First-principles data

rev-vdW-DF2//r2SCAN+rVV10 run on Cl-covered Pd(100) at a coverage of 0.8 Cl atoms/nm², starting from the clean surface, reaction 1/2 Cl2(g) → Cl(surface), in-plane supercell area: 1.21 nm2 (remark: r2SCAN+rVV10 missed its lab check; its electronic state is in doubt; r2SCAN+rVV10's magnetism here may be an artefact) finished: average ΔE of reaction over the coverage range from zero to the present coverage = -2.09 eV
r2SCAN+rVV10 run on initially bare hexagonal La2O3(0001) surface with 2 Cl in place of each of 1.7 O per nm², reaction O(surface) + Cl2(g) → 2 Cl(surface) + 1/2 O2(g), in-plane supercell area: 1.20 nm2 (remark: not checked against measurements) finished: average ΔE of reaction over the coverage range from zero to the present coverage = -2.14 eV
HSE06//r2SCAN+rVV10 run on initially clean m-WO3(001) after O → 2 Br exchange at 1.8 O sites per nm², reaction O(surface) + 2 HBr(g) → 2 Br(surface) + H2O(g), in-plane supercell area: 1.08 nm2 (remark: not checked against measurements) finished: average ΔE of reaction over the coverage range from zero to the present coverage = -0.18 eV, mean reaction energy between 0.9 nm⁻² and this coverage = -0.41 eV
rev-vdW-DF2//r2SCAN+rVV10 run on 4H-SiC(0001), with one H on each top Si atom, after adsorbing 4.1 HF per nm², reaction HF(g) → HF(surface, split or whole), 0.98 nm² cell (remark: r2SCAN+rVV10 missed its lab check on metals; a rebuilt layer, which a real surface needn't reach; on the hexagonally stacked one of this polytype's two terraces) finished: mean reaction energy between 3.1 nm⁻² and this coverage = -1.10 eV
RPA@PBEsol//r2SCAN+rVV10 run on GaAs(110) surface carrying 4.4 adsorbed oxygen atoms per nm², with no adsorbates beforehand, reaction H2O(g) → O(surface) + H2(g), in-plane supercell area: 1.35 nm2 (remark: r2SCAN+rVV10 missed its lab check on metals; a rebuilt layer, which a real surface needn't reach) finished: average ΔE of reaction over the coverage range from zero to the present coverage = -0.08 eV
r2SCAN+rVV10 run on O-covered Rh(111) at a coverage of 4.0 O atoms/nm², starting from the clean surface, reaction O(g) → O(surface), in-plane supercell area: 0.75 nm2 (remark: this method missed its lab check; r2SCAN+rVV10's magnetism here may be an artefact) finished: average ΔE of reaction over the coverage range from zero to the present coverage = -5.11 eV
RPBE//r2SCAN+rVV10 run on α-Al2O3(0001) (initially bare) after replacement of 2.9 O/nm² with 2 Cl per O, reaction O(surface) + Cl2(g) → 2 Cl(surface) + 1/2 O2(g), in-plane supercell area: 1.37 nm2 (remark: not checked against measurements; a rebuilt layer, which a real surface needn't reach) finished: average ΔE of reaction over the coverage range from zero to the present coverage = -1.09 eV
RPBE//r2SCAN+rVV10 run on Cl-covered Co(0001) at a coverage of 14.3 Cl atoms/nm², starting from the clean surface, reaction 1/2 Cl2(g) → Cl(surface), in-plane supercell area: 0.63 nm2 (remark: r2SCAN+rVV10 missed its lab check; a rebuilt layer, which a real surface needn't reach) finished: average ΔE of reaction over the coverage range from zero to the present coverage = -1.08 eV, mean reaction energy between 9.5 nm⁻² and this coverage = -0.46 eV
RPBE//r2SCAN+rVV10 run on initially bare NiSi(010), in the setting Pnma, whose b is the shortest axis, after adsorbing 28.3 O per nm², reaction H2O(g) → O(surface) + H2(g), 1.13 nm² cell (remark: not checked against measurements; a rebuilt layer, which a real surface needn't reach; r2SCAN+rVV10's magnetism here may be an artefact; the starting surface has a lower form) finished: average ΔE of reaction over the coverage range from zero to the present coverage = -1.01 eV
RPBE//r2SCAN+rVV10 run on Cl-covered Ru(10-10) at a coverage of 1.1 Cl atoms/nm², starting from the clean surface, reaction HCl(g) → Cl(surface) + 1/2 H2(g), in-plane supercell area: 0.92 nm2 (remark: r2SCAN+rVV10 missed its lab check; its electronic state is in doubt; r2SCAN+rVV10's magnetism here may be an artefact) finished: average ΔE of reaction over the coverage range from zero to the present coverage = -1.31 eV
r2SCAN+rVV10 run on Br-covered Mo(211) at a coverage of 2.1 Br atoms/nm², starting from the clean surface, reaction 1/2 Br2(g) → Br(surface), in-plane supercell area: 0.97 nm2 (remark: this method missed its lab check; its electronic state is in doubt; r2SCAN+rVV10's magnetism here may be an artefact) finished: average ΔE of reaction over the coverage range from zero to the present coverage = -3.32 eV, mean reaction energy between 1.0 nm⁻² and this coverage = -3.38 eV
r2SCAN+rVV10 run on HfN(100) surface carrying 14.7 adsorbed fluorine atoms per nm², with no adsorbates beforehand, reaction HF(g) → F(surface) + 1/2 H2(g), in-plane supercell area: 0.81 nm2 (remark: not checked against measurements; a rebuilt layer, which a real surface needn't reach; r2SCAN+rVV10's magnetism here may be an artefact) finished: average ΔE of reaction over the coverage range from zero to the present coverage = -2.24 eV